transition-state theory with Eckart tunneling on PBE0-D3(BJ)//ωB97X-D3(BJ) predicts that the gas-phase ligand exchange GaF3 + SiCl4 → GaClF2 + SiCl3F (remark: not checked against measurements; overstated, as the saddle lies below the reactants) has a log₁₀[k∞(100 °C)/(cm³ molec⁻¹ s⁻¹)] of -13.4, a log₁₀[k∞(200 °C)/(cm³ molec⁻¹ s⁻¹)] of -13.5, a log₁₀[k∞(300 °C)/(cm³ molec⁻¹ s⁻¹)] of -13.6 and a log₁₀[k∞(400 °C)/(cm³ molec⁻¹ s⁻¹)] of -13.7.
transition-state theory with Eckart tunneling on ωB97M-V//ωB97X-D3(BJ) gives the gas-phase ligand exchange Al(C2H5)3 + SiCl(CH3)3 → Al(C2H5)2Cl + Si(CH2CH3)(CH3)3 (remark: not checked against measurements) a log₁₀[k∞(100 °C)/(cm³ molec⁻¹ s⁻¹)] of -27.8, a log₁₀[k∞(200 °C)/(cm³ molec⁻¹ s⁻¹)] of -25.3, a log₁₀[k∞(300 °C)/(cm³ molec⁻¹ s⁻¹)] of -23.7 and a log₁₀[k∞(400 °C)/(cm³ molec⁻¹ s⁻¹)] of -22.5.
transition-state theory with Eckart tunneling on ωB97M-V//ωB97X-D3(BJ) gives the gas-phase protolysis Ir(CH2CHCHCH2)Cp + HCOOH → Ir(CH2CHCHCH2)(HCOO) + CpH (remark: this method missed its lab check on rates) a log₁₀[k∞(100 °C)/(cm³ molec⁻¹ s⁻¹)] of -34.5, a log₁₀[k∞(200 °C)/(cm³ molec⁻¹ s⁻¹)] of -30.4, a log₁₀[k∞(300 °C)/(cm³ molec⁻¹ s⁻¹)] of -27.6 and a log₁₀[k∞(400 °C)/(cm³ molec⁻¹ s⁻¹)] of -25.6.
transition-state theory with Eckart tunneling on ωB97M-V//ωB97X-D3(BJ) predicts that the gas-phase protolysis Ni(EtCp)2 + HI → Ni(EtCp)I + EtCpH (EtCpH: 1-ethylcyclopentadiene) (remark: this method missed its lab check on rates) has a log₁₀[k∞(100 °C)/(cm³ molec⁻¹ s⁻¹)] of -21.9, a log₁₀[k∞(200 °C)/(cm³ molec⁻¹ s⁻¹)] of -20.3, a log₁₀[k∞(300 °C)/(cm³ molec⁻¹ s⁻¹)] of -19.2 and a log₁₀[k∞(400 °C)/(cm³ molec⁻¹ s⁻¹)] of -18.4.
transition-state theory with Eckart tunneling on r²SCAN-D4//ωB97X-D3(BJ) predicts that the gas-phase protolysis Nb(N(CH3)2)5 + CH3CH(CH3)OH → Nb(CH3CH(CH3)O)(N(CH3)2)4 + HN(CH3)2 (remark: the same calculation in ωB97M-V missed its lab check on rates; overstated, as the saddle lies below the reactants) has a log₁₀[k∞(100 °C)/(cm³ molec⁻¹ s⁻¹)] of -14.5, a log₁₀[k∞(200 °C)/(cm³ molec⁻¹ s⁻¹)] of -15.0, a log₁₀[k∞(300 °C)/(cm³ molec⁻¹ s⁻¹)] of -15.3 and a log₁₀[k∞(400 °C)/(cm³ molec⁻¹ s⁻¹)] of -15.5.
transition-state theory with Eckart tunneling on PW6B95-D3(BJ)//ωB97X-D3(BJ) predicts that the gas-phase protolysis MoH2Cp2 + HBr → MoHCp2Br + H2 (remark: the same calculation in ωB97M-V missed its lab check on rates) has a log₁₀[k∞(100 °C)/(cm³ molec⁻¹ s⁻¹)] of -23.3, a log₁₀[k∞(200 °C)/(cm³ molec⁻¹ s⁻¹)] of -21.0, a log₁₀[k∞(300 °C)/(cm³ molec⁻¹ s⁻¹)] of -19.6 and a log₁₀[k∞(400 °C)/(cm³ molec⁻¹ s⁻¹)] of -18.5.
transition-state theory with Eckart tunneling on PBE0-D3(BJ)//ωB97X-D3(BJ) predicts that the gas-phase ligand exchange Ir(Me-amd)(CO)2 + AlCl3 → IrCl(CO)2 + Al(Me-amd)Cl2 (Me-amd: N,N'-dimethylacetamidinate) (remark: not checked against measurements; in ωB97M-V at 300 °C it's limited by collisions, so only an upper bound; overstated, as the saddle lies below the reactants; the pair may be trapped as a complex) has a log₁₀[k∞(100 °C)/(cm³ molec⁻¹ s⁻¹)] of -9.7, a log₁₀[k∞(200 °C)/(cm³ molec⁻¹ s⁻¹)] of -9.6, a log₁₀[k∞(300 °C)/(cm³ molec⁻¹ s⁻¹)] of -9.6 and a log₁₀[k∞(400 °C)/(cm³ molec⁻¹ s⁻¹)] of -9.6.
transition-state theory with Eckart tunneling on PW6B95-D3(BJ)//ωB97X-D3(BJ) predicts that gas-phase abstraction from SiCl(CH3)3 by CH3 to form SiCl(CH2)(CH3)2 and CH4 has a log₁₀[k∞(100 °C)/(cm³ molec⁻¹ s⁻¹)] of -17.6, a log₁₀[k∞(200 °C)/(cm³ molec⁻¹ s⁻¹)] of -16.7, a log₁₀[k∞(300 °C)/(cm³ molec⁻¹ s⁻¹)] of -16.1 and a log₁₀[k∞(400 °C)/(cm³ molec⁻¹ s⁻¹)] of -15.6.
transition-state theory with Eckart tunneling on CCSD(T)//ωB97X-D3(BJ) predicts that the gas-phase protolysis TaBr3I2 + HI → TaBr2I3 + HBr (remark: the same calculation in ωB97M-V missed its lab check on rates; its basis overbinds saddles with such heavy atoms, so the barrier is probably too low) has a log₁₀[k∞(100 °C)/(cm³ molec⁻¹ s⁻¹)] of -16.4, a log₁₀[k∞(200 °C)/(cm³ molec⁻¹ s⁻¹)] of -15.9, a log₁₀[k∞(300 °C)/(cm³ molec⁻¹ s⁻¹)] of -15.5 and a log₁₀[k∞(400 °C)/(cm³ molec⁻¹ s⁻¹)] of -15.2.
transition-state theory with Eckart tunneling on r²SCAN-D4//ωB97X-D3(BJ) gives gas-phase abstraction from B(CH3)3 by CH3 to form B(CH2)(CH3)2 and CH4 a log₁₀[k∞(100 °C)/(cm³ molec⁻¹ s⁻¹)] of -15.8, a log₁₀[k∞(200 °C)/(cm³ molec⁻¹ s⁻¹)] of -15.2, a log₁₀[k∞(300 °C)/(cm³ molec⁻¹ s⁻¹)] of -14.8 and a log₁₀[k∞(400 °C)/(cm³ molec⁻¹ s⁻¹)] of -14.4.
transition-state theory with Eckart tunneling on r²SCAN-D4//ωB97X-D3(BJ) predicts that the gas-phase protolysis Si(CH3)2(N(CH3)2)(NH2) + NH3 → Si(CH3)(N(CH3)2)(NH2)2 + CH4 (remark: the same calculation in ωB97M-V missed its lab check on rates) has a log₁₀[k∞(100 °C)/(cm³ molec⁻¹ s⁻¹)] of -40.2, a log₁₀[k∞(200 °C)/(cm³ molec⁻¹ s⁻¹)] of -34.8, a log₁₀[k∞(300 °C)/(cm³ molec⁻¹ s⁻¹)] of -31.2 and a log₁₀[k∞(400 °C)/(cm³ molec⁻¹ s⁻¹)] of -28.6.
transition-state theory with Eckart tunneling on ωB97M-V//ωB97X-D3(BJ) gives the homogeneous gas-phase reaction in which SiH(CH3)2(N(CH3)2) exchanges a ligand with Al(CH3)3 to yield Si(CH3)3(N(CH3)2) and AlH(CH3)2 (remark: not checked against measurements) a log₁₀[k∞(100 °C)/(cm³ molec⁻¹ s⁻¹)] of -27.4, a log₁₀[k∞(200 °C)/(cm³ molec⁻¹ s⁻¹)] of -25.2, a log₁₀[k∞(300 °C)/(cm³ molec⁻¹ s⁻¹)] of -23.8 and a log₁₀[k∞(400 °C)/(cm³ molec⁻¹ s⁻¹)] of -22.7.